DFT results

monoclinic Na₂SrCaMg₂Si₂N₆ (C2, #5) was studied in DFT-LDA, where its computed E_g (direct) equals 2.684 eV.